Simulation summary

crystal  space group  case  method  work of adhesion to the (0001) sapphire surface by machine-learned force field (MLFF-optimised structure, not DFT-optimised) [J/m²]  adhesion-to-cohesion ratio on sapphire(0001) from a machine-learned interatomic potential (structure optimised by the potential, not by DFT)
YRe4Si2  P4_2/mnm  partner: sapphire(0001)  a learned potential, on a structure that it relaxed and DFT didn't  2.14  0.34